Computed values

| compound | symmetry | system | theory | remark | result |
|---|---|---|---|---|---|
| monoclinic zirconium(IV) oxide | P21/c | C incorporated on the O sublattice, charge +2, spin 1, on the O site with 3 Zr at a mean 2.09 Å, about C1 symmetry, nucleus: O with 4 Zr at 2.15 to 2.28 Å, 2.67 Å from the atom with the most spin | HSE | this charge is never the stable one; the ground state is unsure | isotropic ¹⁷O HFCC -6.80 MHz; electron–nuclear dipolar coupling constant T for ¹⁷O (A∥ = A_iso + 2T) -2.45 MHz; nuclear quadrupole coupling constant of ¹⁷O -0.53 MHz; EFG asymmetry parameter η 0.48; net spin within the atom's Voronoi cell 0.040 electrons; site-projected net spin of s character (PAW sphere) 0.002 electrons |
| a-InGaZnO4 cooled at a rate of 270 × 10¹² K/s | - | O atom (bonded to 2 In, 1 Ga and 1 Zn; 2.64 Å from the defect) at interstitial H (charge +1; as a hydroxyl; nearest metals Zn at 2.6 Å, Ga at 2.7 Å, In at 2.7 Å, Zn at 2.7 Å and Zn at 2.8 Å) | r²SCAN | such values missed their lab check; a learned potential made the glass; the sign means little, as η is near 1 | NQCC C_Q for ¹⁷O -0.72 MHz; EFG asymmetry parameter η 0.99 |
| amorphous Al2O3 surface at a coverage of 7.2 OH per nm² | - | N atom (bonded to 2 C) of intact adsorbed 1,2,4-triazole, adsorbed at a surface density of 0.90 × 10¹⁴ per cm² | HSE06 ΔSCF on r2SCAN+rVV10 geometries | not checked against measurements; one small patch, and a learned potential made the glass; the surface is metastable, as it has a lower form | core-level N 1s binding-energy shift (relative to N bonded to 2 C in gaseous triazole) -0.11 eV |
| surface reaction CH2CH_ads → CH2C_ads + H_ads on CoSi2(110), Co/Si termination | - | - | harmonic transition-state theory on RPBE//rev-vdW-DF2 | - | log10 of the forward rate constant in s⁻¹ at 200 °C 1.4; log10 of the forward rate constant in s⁻¹ at 300 °C 3.6; log10 of the forward rate constant in s⁻¹ at 400 °C 5.2; base-10 logarithm of the per-site reverse rate constant in s⁻¹ at 300 °C and unit coverages 9.4 |
| SnO2 (P42/mnm) with Mo on 2.08% of the Sn sites (5.7×10²⁰ cm⁻³) | - | periodic array of neutral dopants, at the undoped r2SCAN lattice, no spin-orbit coupling | TASK on r2SCAN geometries | not checked against measurements | mean energy of the lowest minority-spin Mo d level in the conduction band (above the valence band edge) 4.61 eV; bottom of the lowest minority-spin Mo d level in the conduction band (above the valence band edge) 4.44 eV; top of the lowest minority-spin Mo d level in the conduction band (above the valence band edge) 4.70 eV; filling of the lowest minority-spin Mo d level in the conduction band 0.0 %; share on Mo of the lowest minority-spin Mo d level in the conduction band 74 % |
| amorphous HfO2 with 6.7 OH per nm² | - | reaction O-H* + Hf(NMe2)4 → O-Hf(NMe2)3* + HNMe2 (Hf(NMe2)4 = tetrakis(dimethylamido)hafnium) at a full inhibitor layer of 1,3-dimethylimidazol-2-ylidene (bound by IMe + H* → C5H9N2*; 0.8 per nm²), 1.19 nm² cell | ωB97M-V//r2SCAN+rVV10 | not checked against measurements; one patch of a glass that a learned potential made | ETS − E(separated reactants) -2.14 eV; change in transition-state energy due to the inhibitor (inhibited − uninhibited, most favorable site on each) -0.01 eV; energy change of reaction from isolated reactants to adsorbed products -3.63 eV; net reaction energy with reactants and products at infinite separation -2.42 eV |
| antipolar Pbca phase of Hf0.5Zr0.5O2 with 6.25% of the cations replaced by La, another 6.25% by Al and 3.12% of the O atoms removed for charge compensation | - | unstressed, disorder represented by a single Hf14Zr14La2Al2O62 quasirandom cell | r²SCAN | not checked against measurements | shortest pseudocubic lattice parameter 5.063 Å; intermediate axis length of the pseudocubic unit cell 5.125 Å; max(apc, bpc, cpc) 5.210 Å |
| clean CuO(111) | - | reaction Cu* + HCOOH(g) → Cu(HCOO)* + H* (on O) at a top Cu atom (originally bonded to 3 O), A = 1.39 nm² per surface cell | HSE06-D3(BJ)//r2SCAN+rVV10 | not checked against measurements; r2SCAN+rVV10 distorts this crystal's cell | ligand-uptake reaction energy -2.25 eV |